Calculated properties

aqueous [Cu(CH2N5)2(OH)(H2O)2]⁻ (square pyramidal, doublet, ligand bound by 2 ring N; ligand, in any protonation state: 5-aminotetrazolate) was studied in B3LYP-D4/C-PCM with 12 explicit outer waters, where its mean bond length from Cu to the ligand's ring N equals 2.001 Å, its mean bond length from Cu to hydroxide equals 1.947 Å, its mean bond length from Cu to water equals 2.220 Å, its number of hydrogen bonds donated to the outer waters equals 3 and its number of hydrogen bonds accepted from the outer waters equals 10.
the [Cu(C₃H₄N₂)₃(H₂O)₂]2+ cation in aqueous media (square pyramidal, doublet, ligand bound by 3 ring N, protonated at ring N ×3; ligand, in any protonation state: imidazole) was studied in B3LYP-D4/C-PCM with 12 explicit outer waters, where its mean bond length from Cu to the ligand's ring N equals 2.003 Å, its mean bond length from Cu to water equals 2.197 Å, its number of hydrogen bonds donated to the outer waters equals 6 and its number of hydrogen bonds accepted from the outer waters equals 1.